Hf0.5Zr0.5O2 (orthorhombic, (100) orientation) on SiO2 (amorphous), added Al atom (bonded to 5 O at 1.72 to 1.95 Å; 0.2 Å into the amorphous SiO2 from the interface) at an O vacancy with 2 Al in place of Zr and Hf beside it (charge -2; 0.8 Å into the orthorhombic Hf0.5Zr0.5O2 from the interface) in a stack by HSE (remark: one small model of the interface; the alloy is an ordered stand-in; includes a wider rearrangement of the stack; atoms move off their sites) => ground-state IAO charge of Al 1.26 e
indium gallium oxide (amorphous, 1 In per 2 Ga), In atom (bonded to 6 O at 2.10 to 2.36 Å), defect-free, melt-quenched sample 7 by r2SCAN with semicore states (remark: such values missed their lab check, which had only other elements; a learned potential made the glass) => nuclear quadrupole interaction constant C_Q(¹¹⁵In) 283 MHz
gas-phase dissociative ionization e⁻ + YCl2(OtBu) → YCl(OtBu) + Cl⁺ + 2 e⁻ by CCSD(T)//ωB97X-D3(BJ) (remark: not checked against measurements) => reaction threshold energy from thermochemistry at 0 K 18.20 eV
cubic gallium(III) antimonide, Bi at the Ga position (BiGa) by r2SCAN+rVV10 => shortest Bi–Sb bond length, q = 0 2.97 Å, Bi dopant offset from the lattice site at q = 0 0.65 Å
aqueous reaction of water with the SiGe model cluster SiH2(GeH3)-GeH3 that breaks the Si–Ge bond, 1 further explicit water, in pure water, an alternative to the lowest path found, direct path with no adduct by PBE0-D3(BJ)/SMD//B3LYP-D4 (remark: this method missed its lab check; ωB97M-V's barriers for Ge and SiGe are far above those from measured etch rates) => overall free-energy barrier ΔG‡ (25 °C, largest climb from the reactants or any earlier minimum) 146.1 kJ mol⁻¹
Cu(Me-amd)(g) + OH(g) → Cu(CH3NC(CH2)NCH3)(g) + H2O(g), Me-amd: N,N'-dimethylacetamidinate by transition-state theory with Eckart tunneling on ωB97M-V//ωB97X-D3(BJ) (remark: not checked against measurements; in ωB97M-V at 300 °C it's limited by collisions, so only an upper bound; overstated, as the saddle lies below the reactants; the pair may be trapped as a complex) => log10(k∞/cm³ molecule⁻¹ s⁻¹) at 100 °C -9.2, log10(k∞/cm³ molecule⁻¹ s⁻¹) at 200 °C -9.2, log10(k∞/cm³ molecule⁻¹ s⁻¹) at 300 °C -9.3, log10(k∞/cm³ molecule⁻¹ s⁻¹) at 400 °C -9.7
a-HfO2 with F coverage of 6.7 nm⁻², Cl atom (bonded to Ti, and to 2 Hf of the surface) of intact adsorbed TiCl4, adsorbate coverage of 0.84 per nm² by r2SCAN+rVV10 (remark: one small patch, and a learned potential made the glass; the surface is metastable, as it has a lower form; a bond of the surface opens) => d(Cl–Ti) 2.48 Å, shortest Cl–Hf_surf bond distance 2.62 Å, longest Cl–Hf bond length to the surface 2.89 Å, vertical offset Δz from the highest non-H atom of the pre-adsorption surface -1.4 Å
bare Ru(0001), band of the rock of CH3 bonded to C (mixed with the twist of CH2 bonded to C and Zn; wag of CH2 bonded to C and Zn; the 4th highest in wavenumber of 4 such; 2 modes per cell) at the reacting site before the step ZnEt* → Zn* + Et* (earlier: ZnEt2 dissociates at its bond to Et), 1.0 nm² cell by rev-vdW-DF2 (remark: such values missed their lab check in r2SCAN+rVV10) => intensity-weighted band centre (harmonic) 910 cm^-1
ZnO(0001) (wurtzite, hydroxylated, 5.6 bridging OH/nm²), C atom (in C6H15InN; bonded to 2 H, N and C) of the adsorbed product of the step O-H* + InMe2(dmp) → O-InMe(dmp)* + CH4 (dmp = 3-dimethylaminopropyl), adsorbate coverage of 0.92 per nm² by r2SCAN ΔSCF on r2SCAN+rVV10 geometries (remark: not checked against measurements; the slab has an unscreened polarization field; the product may have lower forms) => core-level C 1s binding-energy shift (relative to C bonded to 2 H, N and C in gaseous InMe2(dmp)) -2.02 eV, initial-state part of the C 1s shift (relative to C bonded to 2 H, N and C in gaseous InMe2(dmp)) -1.03 eV, final-state (screening) part of the C 1s shift (relative to C bonded to 2 H, N and C in gaseous InMe2(dmp)) -0.99 eV
the reaction Cu(hfac)(vtms)(g) + Al(CH3)3(g) → Cu(s) + Al(hfac)(CH3)2(g) + vtms(g) + CH3(g), hfac: hexafluoroacetylacetonate, vtms: vinyltrimethylsilane, SiC5H12 by optB88-vdW//rev-vdW-DF2 (remark: this method missed its lab check, putting depositions too far uphill) => electronic energy of reaction -0.21 eV, reaction free energy at 200 °C with each gas at 1 bar -1.00 eV, reaction free energy at 300 °C with each gas at 1 bar -1.15 eV, reaction free energy at 400 °C with each gas at 1 bar -1.29 eV
Ge(111) surface with H termination, reaction CH3(g) + H* → CH4(g) (abstraction by a radical) at a surface Ge atom, surface cell area 1.25 nm² by HSE06-D3(BJ)//r2SCAN+rVV10 with a CCSD(T) cluster correction (remark: not checked against measurements) => adsorption energy prior to reaction, negative for binding -0.06 eV, reaction energy from separated reactants to separated products -1.55 eV
N_O substitutional defect near the Al2O3/Al0.25Ga0.75N(0001) interface, Al2O3/Al0.25Ga0.75N interface #1 (Ga-polar, (0001)), 4.7 Å on the amorphous Al2O3 side, bonded to 3 Al by HSE (remark: one site in one model; one charge is only metastable; the glass itself may hold the carrier; includes a wider rearrangement of the stack; this method missed its lab check) => (+3/+2) charge transition level above the VBM of Al0.25Ga0.75N -0.52 eV, CTL (+3/+2) depth below the Al0.25Ga0.75N CBM 4.24 eV, +3/+2 trap level above the valence band edge of amorphous Al2O3 0.08 eV, trap depth below the conduction band of amorphous Al2O3, +3/+2 transition 5.36 eV